Crystal  Case  Theory  Remark  Result
gaseous TaH2Cl⁻  quartet, anion of: chlorodihydridotantalum  ωB97X-D3(BJ)  a ground state's spin is unsure  harmonic wavenumber (mode 1 of 6 in ascending order) 271 cm-1; harmonic wavenumber (mode 2 of 6 in ascending order) 283 cm-1; harmonic wavenumber (mode 3 of 6 in ascending order) 306 cm-1; harmonic wavenumber (mode 4 of 6 in ascending order) 441 cm-1; harmonic wavenumber (mode 5 of 6 in ascending order) 1578 cm-1; harmonic wavenumber (mode 6 of 6 in ascending order) 1618 cm-1
amorphous InGaZnO4 of low density (5.53 g/cm³)  In atom (neighbours O at 2.09, 2.15, 2.17, 2.19, 2.20 and 2.49 Å; nearest metal In at 3.25 Å; 2.77 Å from the defect) at interstitial H (charge +1; as a hydroxyl; nearest metals In at 2.6 Å, Zn at 2.7 Å, In at 2.8 Å, Ga at 3.0 Å and In at 3.1 Å)  DFT-r2SCAN  not checked against measurements; a learned potential made the glass; without the cell's charged background, about 0.2 eV higher per unit of positive charge; with the core hole its sign may differ  initial-state In 1s binding-energy shift (relative to its element's mean in the defect-free film) -0.05 eV; initial-state In 1s binding-energy shift (relative to the same atom without the defect) 0.34 eV